{"formula": "orthorhombic cesium potassium cobalt fluoride Cs₂KCoF₆", "sg": "Immm", "xc": "r2SCAN+U", "volume per atom [Å3/atom]": 18.2}
{"formula": "tetragonal TiNi₉Ga₂ intermetallic", "sg": "P4/mmm", "xc": "r²SCAN", "Fermi-level density of states [per eV per atom]": 0.63}